{"compound": "platinum monoboride", "space_group": "P-3m1", "method": "DFT-r2SCAN", "resistivity rise at 300 K [% per K]": 0.38, "resistivity at 77 K [μΩ cm]": 2.3, "resistivity of 8nm wire along best of three axes at 300 K [μΩ cm]": 31, "current weighted mean free path at 300 K [nm]": 33, "Drude lifetime at 300 K [fs]": 38, "electronic thermal conductivity by Wiedemann Franz at 300 K [W/(m K)]": 63}
{"compound": "YAuAl3", "space_group": "I4mm", "method": "PBEsol + SOC", "resistivity rise at 300 K [% per K]": 0.37, "resistivity at 77 K [μΩ cm]": 3.0, "resistivity of 8nm wire along best of three axes at 300 K [μΩ cm]": 44, "current weighted mean free path at 300 K [nm]": 14, "Drude lifetime at 300 K [fs]": 17, "electronic thermal conductivity by Wiedemann Franz at 300 K [W/(m K)]": 41}
{"compound": "Sr3Rh8B6", "space_group": "Fmmm", "method": "DFT-r2SCAN", "resistivity rise at 300 K [% per K]": 0.42, "resistivity at 77 K [μΩ cm]": 2.7, "resistivity of 8nm wire along best of three axes at 300 K [μΩ cm]": 43, "current weighted mean free path at 300 K [nm]": 11, "Drude lifetime at 300 K [fs]": 19, "electronic thermal conductivity by Wiedemann Franz at 300 K [W/(m K)]": 31}
{"compound": "η-MgZn2", "space_group": "P63/mmc", "method": "DFT-r2SCAN", "resistivity rise at 300 K [% per K]": 0.36, "resistivity at 77 K [μΩ cm]": 2.0, "resistivity of 8nm wire along best of three axes at 300 K [μΩ cm]": 27, "current weighted mean free path at 300 K [nm]": 15, "Drude lifetime at 300 K [fs]": 14, "electronic thermal conductivity by Wiedemann Franz at 300 K [W/(m K)]": 60}
{"compound": "L10 AgAu", "method": "DFT-r2SCAN", "resistivity rise at 300 K [% per K]": 0.34, "resistivity at 77 K [μΩ cm]": 0.56, "resistivity of 8nm wire along best of three axes at 300 K [μΩ cm]": 11, "current weighted mean free path at 300 K [nm]": 36, "Drude lifetime at 300 K [fs]": 24, "electronic thermal conductivity by Wiedemann Franz at 300 K [W/(m K)]": 270}
{"compound": "Zr6CoAs2", "space_group": "P-62m", "method": "DFT-r2SCAN", "resistivity rise at 300 K [% per K]": 0.36, "resistivity at 77 K [μΩ cm]": 10, "resistivity of 8nm wire along best of three axes at 300 K [μΩ cm]": 36, "current weighted mean free path at 300 K [nm]": 2.9, "Drude lifetime at 300 K [fs]": 7.5, "electronic thermal conductivity by Wiedemann Franz at 300 K [W/(m K)]": 12}
{"compound": "Sc3Zr5N8", "space_group": "R-3m", "method": "DFT-r2SCAN", "resistivity rise at 300 K [% per K]": 0.46, "resistivity at 77 K [μΩ cm]": 1.1, "resistivity of 8nm wire along best of three axes at 300 K [μΩ cm]": 29, "current weighted mean free path at 300 K [nm]": 6.3, "Drude lifetime at 300 K [fs]": 6.9, "electronic thermal conductivity by Wiedemann Franz at 300 K [W/(m K)]": 45}
{"compound": "Hf6NiSb2", "space_group": "P-62m", "method": "PBEsol + SOC", "resistivity rise at 300 K [% per K]": 0.35, "resistivity at 77 K [μΩ cm]": 8.5, "resistivity of 8nm wire along best of three axes at 300 K [μΩ cm]": 21, "current weighted mean free path at 300 K [nm]": 4.2, "Drude lifetime at 300 K [fs]": 10, "electronic thermal conductivity by Wiedemann Franz at 300 K [W/(m K)]": 16}
{"compound": "HoIr2", "space_group": "Fd-3m", "method": "DFT-r2SCAN", "resistivity rise at 300 K [% per K]": 0.35, "resistivity at 77 K [μΩ cm]": 15, "resistivity of 8nm wire along best of three axes at 300 K [μΩ cm]": 110, "current weighted mean free path at 300 K [nm]": 3.6, "Drude lifetime at 300 K [fs]": 9.8, "electronic thermal conductivity by Wiedemann Franz at 300 K [W/(m K)]": 9.5}
{"compound": "hafnium silicon selenide", "space_group": "P4/nmm", "method": "DFT-r2SCAN", "resistivity rise at 300 K [% per K]": 0.39, "resistivity at 77 K [μΩ cm]": 1.9, "resistivity of 8nm wire along best of three axes at 300 K [μΩ cm]": 36, "current weighted mean free path at 300 K [nm]": 22, "Drude lifetime at 300 K [fs]": 27, "electronic thermal conductivity by Wiedemann Franz at 300 K [W/(m K)]": 50}
{"compound": "Ba2Ni5Ge4", "space_group": "C2/m", "method": "DFT-r2SCAN", "resistivity rise at 300 K [% per K]": 0.35, "resistivity at 77 K [μΩ cm]": 14, "resistivity of 8nm wire along best of three axes at 300 K [μΩ cm]": 46, "current weighted mean free path at 300 K [nm]": 3.4, "Drude lifetime at 300 K [fs]": 7.9, "electronic thermal conductivity by Wiedemann Franz at 300 K [W/(m K)]": 11}
{"compound": "tetragonal yttrium dicarbide", "method": "DFT-r2SCAN", "resistivity rise at 300 K [% per K]": 0.40, "resistivity at 77 K [μΩ cm]": 1.9, "resistivity of 8nm wire along best of three axes at 300 K [μΩ cm]": 18, "current weighted mean free path at 300 K [nm]": 7.7, "Drude lifetime at 300 K [fs]": 7.0, "electronic thermal conductivity by Wiedemann Franz at 300 K [W/(m K)]": 51}
{"compound": "Zr2Zn3Ga3", "space_group": "Pmmm", "method": "DFT-r2SCAN", "resistivity rise at 300 K [% per K]": 0.36, "resistivity at 77 K [μΩ cm]": 1.4, "resistivity of 8nm wire along best of three axes at 300 K [μΩ cm]": 29, "current weighted mean free path at 300 K [nm]": 16, "Drude lifetime at 300 K [fs]": 17, "electronic thermal conductivity by Wiedemann Franz at 300 K [W/(m K)]": 74}
{"compound": "Sc4S3", "space_group": "Cmmm", "method": "DFT-r2SCAN", "resistivity rise at 300 K [% per K]": 0.38, "resistivity at 77 K [μΩ cm]": 5.8, "resistivity of 8nm wire along best of three axes at 300 K [μΩ cm]": 58, "current weighted mean free path at 300 K [nm]": 5.1, "Drude lifetime at 300 K [fs]": 12, "electronic thermal conductivity by Wiedemann Franz at 300 K [W/(m K)]": 15}
{"compound": "Zr3ZnN", "space_group": "Cmcm", "method": "DFT-r2SCAN", "resistivity rise at 300 K [% per K]": 0.37, "resistivity at 77 K [μΩ cm]": 8.3, "resistivity of 8nm wire along best of three axes at 300 K [μΩ cm]": 36, "current weighted mean free path at 300 K [nm]": 3.4, "Drude lifetime at 300 K [fs]": 7.9, "electronic thermal conductivity by Wiedemann Franz at 300 K [W/(m K)]": 13}
{"compound": "SrNiSi3", "space_group": "I4mm", "method": "DFT-r2SCAN", "resistivity rise at 300 K [% per K]": 0.39, "resistivity at 77 K [μΩ cm]": 2.1, "resistivity of 8nm wire along best of three axes at 300 K [μΩ cm]": 29, "current weighted mean free path at 300 K [nm]": 8.0, "Drude lifetime at 300 K [fs]": 10, "electronic thermal conductivity by Wiedemann Franz at 300 K [W/(m K)]": 37}
{"compound": "LaNiCu4", "space_group": "P-6m2", "method": "DFT-r2SCAN", "resistivity rise at 300 K [% per K]": 0.35, "resistivity at 77 K [μΩ cm]": 4.0, "resistivity of 8nm wire along best of three axes at 300 K [μΩ cm]": 21, "current weighted mean free path at 300 K [nm]": 7.1, "Drude lifetime at 300 K [fs]": 14, "electronic thermal conductivity by Wiedemann Franz at 300 K [W/(m K)]": 34}
{"compound": "Zr4Pd2N", "space_group": "Fd-3m", "method": "DFT-r2SCAN", "resistivity rise at 300 K [% per K]": 0.35, "resistivity at 77 K [μΩ cm]": 29, "resistivity of 8nm wire along best of three axes at 300 K [μΩ cm]": 180, "current weighted mean free path at 300 K [nm]": 1.9, "Drude lifetime at 300 K [fs]": 7.4, "electronic thermal conductivity by Wiedemann Franz at 300 K [W/(m K)]": 4.8}
{"compound": "BaPtIn2", "space_group": "Cmcm", "method": "DFT-r2SCAN", "resistivity rise at 300 K [% per K]": 0.34, "resistivity at 77 K [μΩ cm]": 6.4, "resistivity of 8nm wire along best of three axes at 300 K [μΩ cm]": 46, "current weighted mean free path at 300 K [nm]": 8.1, "Drude lifetime at 300 K [fs]": 12, "electronic thermal conductivity by Wiedemann Franz at 300 K [W/(m K)]": 25}
{"compound": "Ni2Ga3", "space_group": "P-3m1", "method": "DFT-r2SCAN", "resistivity rise at 300 K [% per K]": 0.37, "resistivity at 77 K [μΩ cm]": 0.95, "resistivity of 8nm wire along best of three axes at 300 K [μΩ cm]": 19, "current weighted mean free path at 300 K [nm]": 21, "Drude lifetime at 300 K [fs]": 23, "electronic thermal conductivity by Wiedemann Franz at 300 K [W/(m K)]": 110}
{"compound": "NdPtAl", "space_group": "Pnma", "method": "DFT-r2SCAN", "resistivity rise at 300 K [% per K]": 0.35, "resistivity at 77 K [μΩ cm]": 12, "resistivity of 8nm wire along best of three axes at 300 K [μΩ cm]": 64, "current weighted mean free path at 300 K [nm]": 4.1, "Drude lifetime at 300 K [fs]": 7.4, "electronic thermal conductivity by Wiedemann Franz at 300 K [W/(m K)]": 12}
{"compound": "cubic dititanium carbide", "method": "DFT-r2SCAN", "resistivity rise at 300 K [% per K]": 0.45, "resistivity at 77 K [μΩ cm]": 1.9, "resistivity of 8nm wire along best of three axes at 300 K [μΩ cm]": 48, "current weighted mean free path at 300 K [nm]": 9.5, "Drude lifetime at 300 K [fs]": 24, "electronic thermal conductivity by Wiedemann Franz at 300 K [W/(m K)]": 27}
{"compound": "Ti2NbC", "space_group": "C2/m", "method": "DFT-r2SCAN", "resistivity rise at 300 K [% per K]": 0.37, "resistivity at 77 K [μΩ cm]": 6.8, "resistivity of 8nm wire along best of three axes at 300 K [μΩ cm]": 31, "current weighted mean free path at 300 K [nm]": 2.8, "Drude lifetime at 300 K [fs]": 6.3, "electronic thermal conductivity by Wiedemann Franz at 300 K [W/(m K)]": 17}
{"compound": "Ti5C4O", "space_group": "R-3m", "method": "DFT-r2SCAN", "resistivity rise at 300 K [% per K]": 0.45, "resistivity at 77 K [μΩ cm]": 5.1, "resistivity of 8nm wire along best of three axes at 300 K [μΩ cm]": 68, "current weighted mean free path at 300 K [nm]": 2.0, "Drude lifetime at 300 K [fs]": 4.5, "electronic thermal conductivity by Wiedemann Franz at 300 K [W/(m K)]": 9.9}